First-principles data

| Formula | System | Method | Remark | Result |
|---|---|---|---|---|
| Zn2SnO4 (P4122) with W on 6.25% of the Sn sites (7.7×10²⁰ cm⁻³) | periodic array of neutral dopants, at the undoped r2SCAN lattice, no spin-orbit coupling | LAK on r2SCAN geometries | not checked against measurements; dopant states pin the Fermi level, so the carrier count is an estimate | calculated ⟨E⟩ − E_v of the majority-spin impurity band in the bandgap 2.09 eV; calculated lower edge of the spin-up (majority) impurity band in the bandgap relative to E_V 2.07 eV; calculated top of the spin-up (majority) in-gap impurity band, referenced to the valence band top 2.10 eV; occupied fraction of the impurity-derived majority-spin gap states 100 %; projection of the spin-up (majority) in-gap impurity band onto the W atom 68 %; weight of the majority-spin in-gap impurity band on the neighbors of W 18 % |
| non-crystalline ZrF4 | reaction Zr* + 4 F* + 2 HNMe2(g) → Zr vacancy + ZrF2(NMe2)2(g) + 2 HF(g) at a top Zr atom (originally bonded to 6 F), 1.39 nm² cell | RPBE//r2SCAN+rVV10 | r2SCAN+rVV10 missed its lab check on which materials etch; one site of one small amorphous model | overall ΔE per removed atom 3.82 eV |